{"formula": "hydroxylated α-Al₂O₃(0001) surface with 15.3 bridging OH groups per nm²", "case": "Al atom (bonded to 3 F, and to O of the surface) of intact adsorbed AlF3, adsorbate coverage of 0.73 per nm²", "xc": "HSE06 ΔSCF on r²SCAN+rVV10 geometries", "remark": "its lab check passed, but had no case like this; its calibration, in a metal, may not carry over", "core-level Al 2p3/2 binding energy (from the vacuum level of the adsorbate-free surface, calibrated to one measured line) [eV]": 79.49}